First-principles data

| Compound | Symmetry | System | Theory | Remark | Result |
|---|---|---|---|---|---|
| zinc-blende SiGe | F-43m | Ta on Si's site, an ordered alloy, net spin 1 μB at charge 0 and 2 μB at charge -1 | DFT-r2SCAN | such energies were too low in their lab check | classical (Franck-Condon) emission energy for radiative electron capture at charge 0 0.34 eV; vertical defect-to-conduction-band transition energy, initial charge -1 0.40 eV; vertical photoluminescence energy for hole capture at charge -1 0.38 eV; vertical optical ionization energy, hole to the valence band, initial charge state 0 0.43 eV |
| Y/Cl co-substituted anatase TiO2 with 1 Y on the Ti sublattice and 1 Cl on the O sublattice per 8 f.u. | - | lowest-energy arrangement identified, unstressed, Cm, a ≤ b in the ideal anatase setting | r²SCAN+rVV10 | not checked against measurements; functionals give different space groups | cell length a 3.849 Å; b 3.851 Å; unit-cell edge length c 9.984 Å; volume per f.u. 36.93 Å³; maximum lattice angle deviation from 90° 3.3 ° |
| gaseous SnEt2Cl | - | name: chlorodiethyltin | ωB97M-V//ωB97X-D3(BJ) | - | cation relaxation energy (E_relaxed − E_neutral geometry) -0.95 eV; anion energy change on optimisation from the neutral molecule's geometry -0.61 eV |
| the gas-phase dissociative electron attachment e⁻ + 1-C4F8 → CF3CF2CFCF⁻ + F | - | parent molecule: octafluoro-1-butene | r²SCAN-D4//ωB97X-D3(BJ) | not checked against measurements | thermodynamic threshold (T = 0 K) 2.59 eV |
| free-standing wz-AlN(10-10) (bulk space group P6_3mc, thickness of 6 cation layers) | - | 2×1 supercell, 2 NH3 adsorbed on each surface per 31 Å² cell | r²SCAN+rVV10 | the same calculation in HSE06 missed its lab check; sensitive to the arrangement of H; the k-mesh can miss a band edge | IP (bulk VBM, average of both sides) 5.95 eV |
| α-quartz silicon(IV) oxide | P3_221 | defect pair of N substituting for O and P substituting for Si (NO–PSi), charge +1, spin 1/2, about C1 symmetry, nucleus: P with 3 O at 1.53 Å and 1 N at 1.62 Å, part of the defect, 1.62 Å from the atom with the most spin | r²SCAN on HSE06 geometries | the isotropic part lacks core polarization | isotropic ³¹P hyperfine coupling constant -93.1 MHz; axial hyperfine parameter b of phosphorus-31 (with A∥ = a + 2b) 1.83 MHz |
| isolated neutral H–Sb diatomic system | - | lowest-energy electronic state found | scalar-relativistic r²SCAN | - | excitation energy from the lowest to the next electron configuration found at 0.25 Å 0.64 eV; excitation energy from the lowest to the next electron configuration found at 0.3 Å 0.83 eV; excitation energy from the lowest to the next electron configuration found at 0.35 Å 0.90 eV; excitation energy from the lowest to the next electron configuration found at 0.4 Å 0.90 eV; excitation energy from the lowest to the next electron configuration found at 0.45 Å 0.89 eV; excitation energy from the lowest to the next electron configuration found at 0.5 Å 0.91 eV |
| the gas-phase ion-pair formation e⁻ + InF2I → InF2⁺ + I⁻ + e⁻ | - | - | ωB97M-V//ωB97X-D3(BJ) | not checked against measurements | thermodynamic threshold (T = 0 K) 8.59 eV |